Calculated properties

| Crystal | Space group | Case | Theory | Remark | Result |
|---|---|---|---|---|---|
| HfZrO4 | P21 | K on Hf's site, an ordered alloy | DFT-HSE06 | this charge state isn't settled | shortest K–O bond length, q = +3 2.41 angstrom; magnitude of the K displacement from its lattice site for defect charge +3 0.63 angstrom |
| zircon-type O4SiZr | - | K_Si | DFT-r2SCAN | - | shortest K–O bond length, q = -1 2.28 angstrom; magnitude of the K displacement from its lattice site for defect charge -1 0.96 angstrom; shortest K–O bond length, q = -2 2.19 angstrom; magnitude of the K displacement from its lattice site for defect charge -2 1.02 angstrom; shortest K–O bond length, q = -3 2.20 angstrom; magnitude of the K displacement from its lattice site for defect charge -3 1.07 angstrom |